Calculated properties

Crystal & Symmetry & System & Method & Result \\
\hline
monoclinic Cd5MgTe5S & Cm & in the Ca5MgTe5S lattice & r2SCAN meta-GGA & average nearest-neighbor distance ⟨dNN⟩ 2.738 Å; mean distance between the cadmium site and the 6 closest atoms 3.180 Å \\
Co2NiCu2Al5 & Cm & on the lattice of Ru2NiCu2Al5 & r2SCAN meta-GGA & average nearest-neighbor distance ⟨dNN⟩ 2.465 Å; average distance from the Co site to its first coordination shell 2.577 Å \\
tetragonal WMo4Si3 & I4/mcm & sheared by +0.75% between the [100] and [001] axes & r2SCAN meta-GGA & average nearest-neighbor distance ⟨dNN⟩ 2.510 Å; shortest Si–neighbor distance in the first coordination shell 2.468 Å; maximum first-shell Si–neighbour separation r_max 2.830 Å \\
cubic CaCoZn3 & Pm-3m & in the BaCoZn3 lattice & DFT (PBEsol) & average nearest-neighbor distance ⟨dNN⟩ 2.536 Å; mean distance between the calcium site and the 12 closest atoms 3.311 Å \\
tetragonal RuTi3Al4 & P4/mmm & in the RuCu3Al4 lattice & r2SCAN meta-GGA & average nearest-neighbor distance ⟨dNN⟩ 2.545 Å; mean distance between the titanium site and the 8 closest atoms 2.578 Å \\
ZnPo & P63mc & +3% biaxial strain in the (0001) plane, other dimensions held & r2SCAN meta-GGA & average nearest-neighbor distance ⟨dNN⟩ 2.776 Å; shortest Zn–neighbor distance in the first coordination shell 2.776 Å; maximum first-shell Zn–neighbour separation r_max 2.801 Å \\
MgZnMo2O8 & P2 & +0.75% shear strain between [010] and [001] & r2SCAN meta-GGA & average nearest-neighbor distance ⟨dNN⟩ 1.856 Å; shortest Mo–neighbor distance in the first coordination shell 1.776 Å; maximum first-shell Mo–neighbour separation r_max 1.893 Å \\
orthorhombic ordered SnSe0.5Te0.5 & Pmn2_1 & under uniaxial strain of +2.4% in the [100] direction, other dimensions fixed & r2SCAN+rVV10 & average nearest-neighbor distance ⟨dNN⟩ 2.845 Å; shortest Sn–neighbor distance in the first coordination shell 2.731 Å; maximum first-shell Sn–neighbour separation r_max 2.974 Å \\
orthorhombic BaSrAgCuO4 & Pmmm & sheared by +3.6% between the [100] and [001] axes & r2SCAN meta-GGA & average nearest-neighbor distance ⟨dNN⟩ 2.144 Å; shortest Ag–neighbor distance in the first coordination shell 2.194 Å; maximum first-shell Ag–neighbour separation r_max 2.194 Å \\
stannite copper cadmium tin selenide & - & under uniaxial strain of -3% in the [100] direction, other dimensions fixed & r2SCAN meta-GGA & average nearest-neighbor distance ⟨dNN⟩ 2.446 Å; shortest Cu–neighbor distance in the first coordination shell 2.394 Å; maximum first-shell Cu–neighbour separation r_max 2.396 Å \\
monoclinic IrNi5 & C2/m & under uniaxial strain of +1.6% in the [001] direction, other dimensions fixed & DFT (PBEsol) & average nearest-neighbor distance ⟨dNN⟩ 2.493 Å; shortest Ir–neighbor distance in the first coordination shell 2.502 Å; maximum first-shell Ir–neighbour separation r_max 2.543 Å \\
triclinic PdAgSn6 & P-1 & in the PdNiSn6 lattice & DFT (PBEsol) & average nearest-neighbor distance ⟨dNN⟩ 2.618 Å; mean distance between the silver site and the 6 closest atoms 2.688 Å \\
tetragonal SrNiRuGe2 & I-4m2 & +1.6% biaxial strain parallel to (100), zero out-of-plane strain & r2SCAN meta-GGA & average nearest-neighbor distance ⟨dNN⟩ 2.584 Å; shortest Sr–neighbor distance in the first coordination shell 3.307 Å; maximum first-shell Sr–neighbour separation r_max 3.525 Å \\
tetragonal Ba2CdSe2F2 & P-4m2 & sheared by +1.2% between the [100] and [001] axes & HSE06 hybrid DFT & average nearest-neighbor distance ⟨dNN⟩ 2.660 Å; shortest Ba–neighbor distance in the first coordination shell 2.631 Å; maximum first-shell Ba–neighbour separation r_max 2.646 Å \\
tetragonal La2Pt3ZnSn4 & P-4m2 & +3% biaxial strain parallel to (001), zero out-of-plane strain & r2SCAN meta-GGA & average nearest-neighbor distance ⟨dNN⟩ 2.866 Å; shortest Sn–neighbor distance in the first coordination shell 2.665 Å; maximum first-shell Sn–neighbour separation r_max 2.759 Å \\
La4Co4AlGa & C2 & on the lattice of La4Ru4AlGa & DFT (PBEsol) & average nearest-neighbor distance ⟨dNN⟩ 2.654 Å; average distance from the Co site to its first coordination shell 2.813 Å \\